DFT results

Crystal  Space group  System  Method  Result
ZnIn2SnSb4  I-42m  -  r2SCAN+rVV10  mean phonon frequency (Zn) 137 cm-1; mean phonon frequency (In) 116 cm-1; mean phonon frequency (Sn) 124 cm-1; mean phonon frequency (Sb) 122 cm-1
BaCaGaF7  P2/c  -  r²SCAN  vibrational free energy (50 K) 48 meV/atom; vibrational free energy (100 K) 45 meV/atom; vibrational free energy (200 K) 32 meV/atom; vibrational free energy (298 K) 10 meV/atom; vibrational free energy (600 K) -98 meV/atom; vibrational free energy (1000 K) -299 meV/atom
LaGeS3  P21/c  -  r²SCAN  electronic permittivity 6.34; ionic permittivity 9.04; refractive index 2.52; birefringence 0.051; reflectance below the gap 0.186; electronic polarisability 18.4 Å³ per formula unit
Sr2Al2O5  Ima2  holes  r2SCAN+SOC  Seebeck coefficient at 300 K (doping 1e+18 per cm³) 600 μV/K; Seebeck coefficient at 300 K (doping 1e+19 per cm³) 402 μV/K; Seebeck coefficient at 300 K (doping 1e+20 per cm³) 205 μV/K; Seebeck coefficient at 300 K (doping 1e+21 per cm³) 45 μV/K